DFT results

At the RPBE ΔSCF on r2SCAN+rVV10 geometries level, a surface Co atom (bonded to 9 Co, and to S of the adsorbate; 0.1 Å above the adsorbate-free surface's top heavy atom; one of 3 alike) beside reacted SF4 (split into F2S (on Co) and 2 × F (on Co)) on clean (0001) surface of cobalt (coverage 1.19 per nm²) (remark: its lab check passed, but had no case like this; other products may be lower; about the mean of a spin-split line) shows a Co 2p3/2 relative binding energy (substrate line set to zero) of 0.06 eV.